Calculated properties

Calculations on the Y_Hf–Ta_Hf pair in monoclinic HfO₂ (P2₁/c, monoclinic) (charge -1, spin 1/2, about C1 symmetry, nucleus: O with 1 Ta at 2.03 Å and 2 Hf at 2.07 to 2.12 Å, 2.03 Å from the atom with the most spin) with DD-PBE0 on HSE06 geometries yield a ¹⁷O Fermi contact term of 3.85 MHz, an anisotropic ¹⁷O hyperfine coupling constant b (A∥ = a + 2b) of -3.29 MHz, a CQ(¹⁷O) of -1.65 MHz and a net unpaired spin inside the atomic Voronoi polyhedron of 0.036 electrons.
With r²SCAN on HSE06 geometries, we obtain for the Hf_Al–C_O pair in alpha-Al₂O₃ (R3̄c, rhombohedral) (charge 0, spin 1/2, about C1 symmetry, nucleus: O with 3 Al at 1.84 to 1.99 Å and 1 Hf at 2.06 Å, 4.05 Å from the atom with the most spin) (remark: in a test radical the isotropic part was over 25% off the all-electron value) a ¹⁷O Fermi contact term of -17.4 MHz and an anisotropic ¹⁷O hyperfine coupling constant b (A∥ = a + 2b) of -4.93 MHz.